crystal, space group, case, functional, remark, result
zeta-niobium pentoxide, -, Sr on the Nb site, DD-RSH-CAM, -, "shortest Sr–O separation, defect charge -1 2.33 Å; Sr displacement from the ideal lattice site, charge state -1 0.39 Å; shortest Sr–O separation, defect charge -3 2.25 Å; Sr displacement from the ideal lattice site, charge state -3 0.16 Å"
tetragonal hafnium oxide, "P42/nmc, no. 137", Sr on the Hf site, HSE06, this charge state isn't settled, "shortest Sr–O separation, defect charge 0 2.33 Å; Sr displacement from the ideal lattice site, charge state 0 0.10 Å; shortest Sr–O separation, defect charge -2 2.37 Å; Sr displacement from the ideal lattice site, charge state -2 0.03 Å"
ferroelectric lithium niobate, "R3c, no. 161", Sr on the Nb site, HSE06, -, "shortest Sr–O separation, defect charge -3 2.28 Å; Sr displacement from the ideal lattice site, charge state -3 0.08 Å"